According to r²SCAN+rVV10, a C atom (in C8H8O2Ru; bonded to O and Ru, and to 3 Mo of the surface) of reacted tricarbonyl(1,3-cyclohexadiene)ruthenium (split into C8H8O2Ru (on Mo and O) and CO (on Mo)) on Mo(110) with one threefold-site O atom per two top-layer Mo atoms (2×1 periodicity) (adsorption density 0.89 nm⁻²) (remark: other products may be lower) has a bond length C-O of 1.25 Å, a bond length C-Ru of 1.92 Å, a shortest bond length C-Mo (to the surface) of 2.14 Å, a longest bond length C-Mo (to the surface) of 2.67 Å and a height above the adsorbate-free surface's top heavy atom of 0.6 Å.
According to ωB97M-V/C-PCM//B3LYP-D4, the aqueous cleavage of the Ti-O bond of Ti(OH)3-OTi(OH)3 (a cluster model of TiO2) by HF (3 further explicit waters, etchant at 1 mol/L, a path on which the metal first binds the new group) (remark: this method missed its lab check; the change with temperature is unreliable; the metal has fewer neighbors than in many solids, so may react far more easily than its film; the metal may hold too few waters; ωB97M-V's barriers on metals are below measured ones; forms with a further bridge, which can be much lower, were left out) has a log10 of the Eyring rate per bond in s⁻¹ (80 °C, 1 mol/L of etchant) of 3.9.
According to LAK, F occupying one O site in a stack of orthorhombic-phase Hf0.5Zr0.5O2 between (111)-oriented TiN electrodes (site coordinated to 3 Ti and 1 Zr, 1.1 Å from the electrode's surface plane at interface 1, 6.3×10¹³ cm⁻²) (remark: one site in one model; includes another atom's leaving its site) has a number of Bader electrons that the electrode gains from the defect of 1.17 and a Bader charge of the F atom of -0.85 e.
According to ωB97X-D3(BJ), the transition state of the gas-phase protolysis Pt(acac)2 + N2H4 → Pt(NH2NH)(acac) + Hacac (singlet path; Hacac: acetylacetone (enol), acac: acetylacetonate) has a magnitude of the imaginary frequency of 74 cm-1, a Pt-H distance (additional bond between the two reactants) of 2.15 Å, a Pt-H Mayer bond order (additional bond between the two reactants) of 0.20 and a total Hirshfeld charge on the first reactant's atoms of 0.12 e.
At the ωB97M-V//ωB97X-D3(BJ) level, dissociative electron attachment to gas-phase ReO2F yielding ReOF⁻ + O (remark: not checked against measurements) shows a thermochemical threshold energy at 0 K of 4.48 eV.
At the r²SCAN-D4/SMD//B3LYP-D4 level, the aqueous cleavage of the Sn-O bond of Sn(OH)3-OIn(OH)2(H2O) (a cluster model of an oxide of In, Ga, Zn or Sn, such as IGZO or ITO) by HCl (route starting with metal binding of the new group, in 1 M pre-associated etchant with 3 extra explicit solvent waters) (remark: this method missed its lab check; the change with temperature is unreliable; the metal has fewer neighbors than in many solids, so may react far more easily than its film; the metal may hold too few waters; ωB97M-V's barriers on metals are below measured ones; forms with a further bridge, which can be much lower, were left out) shows a log10 of the Eyring rate per bond in s⁻¹ (80 °C, 1 mol/L of preassociated etchant) of 3.7.
According to HSE06 (relaxed in HSE06) + transition-state theory with r²SCAN prefactors, hydrogen interstitial (H_i) in amorphous In-Ga oxide with In:Ga = 1:5 (180-atom supercell, sample 2) (remark: a learned potential made the glass; the activation energy is too high, to judge by measurements) has an activation energy of the defect's diffusivity (charge +1, 100 to 400 °C) of 1.26 eV and a log10 of the diffusivity's Arrhenius prefactor in cm²/s (charge +1, 100 to 400 °C) of -2.4.
At the HSE06 level, H_i in C (Fd-3m) (charge 0, spin 1/2, about D3d symmetry, nucleus: C with 4 C at 1.52 to 1.55 Å, 2.29 Å from the atom with the most spin, mean of 6 alike) shows a principal ¹³C hyperfine value (smallest in size) of 17.6 MHz, a principal ¹³C hyperfine value (middle in size) of 18.0 MHz, a principal ¹³C hyperfine value (largest in size) of 23.0 MHz and a core-polarization part of the isotropic ¹³C hyperfine coupling of -0.99 MHz.
According to HSE06-D3(BJ) on r²SCAN+rVV10 geometries, a parallel bilayer of SnS2 on GaSe midway between AbbA BcA and AbbA CaB stacking (atomic planes listed from the bottom, A/B/C for anions, layers strained to share one in-plane unit cell) (remark: not checked against measurements; sensitive to the layer spacing, which this method didn't relax) has an energy relative to AbbA BcA stacking of 25.61 meV per unit cell.
According to PBEsol, the Σ17 (530)[001] symmetric tilt grain boundary in diamond-cubic Si (remark: not checked against measurements) has a work of separation of 2.55 J/m².
At the DD-RSH-CAM level, interstitial C in 1T-HfS2 (P-3m1) (remark: a lower state may be missing; a charge may not be stable; this method missed its lab check) shows a transition level above valence band (0/-1) of 1.05 eV, a transition level below conduction band (0/-1) of 0.99 eV, a transition level above valence band (-1/-2) of 1.23 eV and a transition level below conduction band (-1/-2) of 0.82 eV.
According to r2SCAN, a Ga atom (neighbours O at 1.84, 1.88 and 1.91 Å; nearest metal Zn at 2.68 Å; 1.57 Å from the defect) with the most spin in its sphere at an O vacancy (charge +1; the missing O was bonded to 1 In, 1 Ga and 1 Zn; nearest metals Ga at 1.6 Å, Zn at 2.4 Å, In at 3.3 Å, Zn at 3.3 Å and Zn at 3.4 Å) in low-density amorphous InGaZnO4 (5.24 g/cm³) (remark: a learned potential made the glass; this form is never the stable one in HSE06) has a net s spin on the atom (in its PAW sphere) of 0.128 electrons, a net p spin on the atom (in its PAW sphere) of 0.112 electrons and a net d spin on the atom (in its PAW sphere) of 0.007 electrons.
According to r2SCAN, interstitial H atom in the vicinity of the a-HfO2/a-InGa3Zn2O8 interface (distance to interface 2 = 1.2 Å, in a-InGa3Zn2O8, CN(O) = 1 at q = +1, CN(Zn) = 2 at q = -1, E_F - E_VBM(a-InGa3Zn2O8) = 0, μ referenced to H2 molecules) (remark: one site in one model; not checked against measurements) has a formation energy (charge +1) of -2.26 eV.
According to HSE06 on r²SCAN+rVV10 geometries, polar orthorhombic (Pca21) HfO2 with In on 6.25% of the cation sites and compensating vacancies on 1.56% of the O sites (stress-free, one quasi-random Hf30In2O63 cell, uniform polarization reversal with the polar and spacer layers swapping roles) (remark: another path to the same state is lower) has a computed band gap (at the transition state) of 4.96 eV.
At the BEEF-vdW on rescaled rev-vdW-DF2 geometries level, C in place of one Ti atom 2.2 Å below the TiN(100) surface (structural relaxation displaces carbon from the site) (remark: the same calculation in rev-vdW-DF2 missed its lab check on pure metals; metastable, as a structure with a displaced host atom lies over 1 eV lower; reference state: run without spin, though it may be magnetic) shows a segregation energy (from the like site 4.2 Å deep, negative if this site is favored) of -0.08 eV.
According to r²SCAN+rVV10, SiBr4 on amorphous Al2O3 with 7.2 OH/nm² (undissociated, 0.90 molecules/nm²) (remark: one small patch, and a learned potential made the glass; the surface is metastable, as it has a lower form; at best metastable, as a reacted form is lower in r2SCAN+rVV10) has a shortest bond from adsorbate Si to surface O of 1.71 Å, a shortest hydrogen bond (O-H···Br, from the surface's H to the acceptor) of 2.27 Å and a largest change in Br-Si bond length on adsorption of 0.277 Å.
According to RPBE//r²SCAN+rVV10, the reaction Ga(OCH3)2* + F* + Si(CH3)3(OCH3)(g) → Ga(OCH3)3* + SiF(CH3)3(g) at a top Ga atom (originally bonded to 3 F and 2 O) on fluorinated β-Ga2O3(010), with 11.6 F per nm² (1.37 nm² cell) (remark: not checked against measurements; a state may be metastable; the surface is metastable, as it has a lower form) has a reaction energy of the ligand's uptake of 0.04 eV.
According to r²SCAN+rVV10, the reaction Si-CH3 + H2 → Si-H + CH4 of one molecule with one Si-CH3 bond in organosilicate glass (SiCOH) with two methyl groups to three Si (modelled as Si27C18O45H54) (at one 1.84 Å bond picked for a low transition state, with the attacked Si bonded to 3 O and 1 C, and the leaving C to 3 H and 1 Si at angles of 110°, 111° and 112° to the bond, at the transition state) (remark: the glass is a bond-switching model; other bonds change too) has a Bader charge of the attacked Si of 3.19 e, a Bader charge of the leaving C of -0.55 e, a Bader charge of the molecule's attacking H of -0.51 e and a Bader charge of the transferred H of 0.12 e.
According to scalar-relativistic r²SCAN, a free pair of neutral arsenic and bismuth atoms (lowest electronic state located, positive if the negative end points away from Bi) has a dipole moment (1.4 Å apart) of 0.36 D, a dipole moment (1.5 Å apart) of 0.46 D, a dipole moment (1.6 Å apart) of 0.59 D, a dipole moment (1.8 Å apart) of 0.90 D, a dipole moment (2 Å apart) of 1.19 D and a dipole moment (2.2 Å apart) of 1.42 D.
At the HSE06 on r²SCAN+rVV10 geometries level, brookite TiO2 with 1 Al for Ti and 1 P for Ti in 16 formula units (lowest-energy configuration found, zero stress) (remark: the same calculation in r2SCAN+rVV10 missed its lab check; the rutile cell can't hold a distortion that may lower it; these methods wrongly put other TiO2 phases below rutile; the brookite cell's phonons weren't tested) shows an energy relative to the rutile phase of -2.0 meV per formula unit.
At the r²SCAN on r²SCAN+rVV10 geometries level, a surface Ru atom (bonded to 6 Al and 4 Ru, and to C and O of the adsorbate; 0.1 Å above the adsorbate-free surface's top heavy atom; one of 2 alike) beside intact adsorbed Co(CO)3(NO) on clean (110)-oriented RuAl surface (adsorption density 1.00 nm⁻²) (remark: at best metastable, as a reacted form is lower) shows a Bader charge of Ru (ground state) of -1.47 e, a Bader charge of Ru (with the core hole, counting its charge) of -1.34 e and a range of the initial-state Ru 3d5/2 shifts over the like atoms (highest less lowest) of 0.08 eV.
At the HSE06 level, Co_Ge in Ge (spin state with total moment 1 μB for defect charge 0 and 2 μB for defect charge -1) (remark: may be a broken-symmetry spin state; depends on the cell's size) shows a transition level above valence band (0/-1) of 0.15 eV and a transition level below conduction band (0/-1) of 0.64 eV. In experiments on Ge (Fd-3m), the defect level above the valence band is 0.25 eV (for Co, deep acceptor) and the defect level below the conduction band is 0.3 eV (for Co, upper acceptor level, rounded value).
According to rev-vdW-DF2, Sb(OEt)3 adsorbed on bare Cu(111) (undissociated, 0.67 molecules/nm²) (remark: the same calculation in r2SCAN+rVV10 missed its lab check; partly dissociated, with a bond stretched by over 18%) has an adsorption energy (negative if bound) of -1.71 eV.
According to RPBE on rescaled r²SCAN geometries, a freestanding 0.77 nm thick membrane with (100) surface orientation, made of Ir (Fm-3m) (4 atomic layers thick, top surface covered by an ordered chlorine overlayer at 6.7 atoms nm⁻²) has a density of states at the Fermi level (per atom of the conductor) of 1.46 states/(eV atom).